Q: What does r2SCAN on HSE06 geometries give for the magnesium–germanium complex (MgAl–GeAl) in aluminum nitride (charge +1, spin 1/2, about Cs symmetry, nucleus: Ge with 4 N at 1.85 to 1.88 Å, part of the defect, 4.95 Å from the atom with the most spin)?
A: The germanium-73 quadrupole coupling constant (QCC) is 5.85 MHz and the ∫(ρ↑ − ρ↓) dV over the atom's Voronoi cell is 0.001 electrons.